tetragonal Mg4VO5 in I4/m was studied in r2SCAN+U+rVV10, where its maximum local magnetic moment equals 2.19 μ_B, its saturation magnetic polarisation Js equals 0.00 T and its ferromagnetic stabilization energy relative to the lowest competing magnetic order equals -42 meV per magnetic atom. ThCr2Si2-type LaCo2Si2 was studied in r2SCAN, where its maximum local magnetic moment equals 0.78 μ_B, its saturation magnetic polarisation Js equals 0.00 T, its abs((N_↑ − N_↓)/(N_↑ + N_↓)) at EF equals 0.00 % and its ferromagnetic stabilization energy relative to the lowest competing magnetic order equals -12 meV per magnetic atom. Within r2SCANh, rhombohedral Ba16FeGe15Si16 in R3 (remark: the magnetic order is undecided) is found to have a maximum local magnetic moment of 3.07 μ_B and a saturation magnetic polarisation Js of 0.04 T. trigonal Mg2MnF6 in P-31m was studied in r2SCAN+rVV10, where its maximum local magnetic moment equals 4.29 μ_B, its saturation magnetic polarisation Js equals 0.00 T and its ferromagnetic stabilization energy relative to the lowest competing magnetic order equals -1 meV per magnetic atom. Within r2SCAN, triclinic PdSc7B24O48 in P1 (remark: the magnetic order is undecided) is found to have a maximum local magnetic moment of 0.57 μ_B, a saturation magnetic polarisation Js of 0.01 T and a ferromagnetic stabilization energy relative to the lowest competing magnetic order of 0.0 meV per magnetic atom. Within r2SCAN, rhombohedral Y3MnNi8 in R3m is found to have a maximum local magnetic moment of 4.11 μ_B, a saturation magnetic polarisation Js of 0.37 T, an abs((N_↑ − N_↓)/(N_↑ + N_↓)) at EF of 47 % and a ferromagnetic stabilization energy relative to the lowest competing magnetic order of 19 meV per magnetic atom. Within r2SCAN, Na2Co12P7 in P-6 is found to have a maximum local magnetic moment of 1.24 μ_B, a saturation magnetic polarisation Js of 0.26 T, an abs((N_↑ − N_↓)/(N_↑ + N_↓)) at EF of 35 % and a ferromagnetic stabilization energy relative to the lowest competing magnetic order of 10 meV per magnetic atom. Within r2SCAN, hexagonal Zr3Ti2Si3 in P6_3/mcm is found to have a maximum local magnetic moment of 0.27 μ_B, a saturation magnetic polarisation Js of 0.00 T, an abs((N_↑ − N_↓)/(N_↑ + N_↓)) at EF of 0.00 % and a ferromagnetic stabilization energy relative to the lowest competing magnetic order of -5 meV per magnetic atom.